MS0 run on SrMgPdZn (R3m), K substituting for Sr, 1 in 13 finished: DOS within ~0.4 eV of E_F = 0.472 states/eV per atom
rVV10 run on monoclinic Mo₃S₂Te₆Ti (Pm), vanadium on the molybdenum site (next to 2 S and 4 Te), 1 in 6 finished: ΔE_sub = -0.11 eV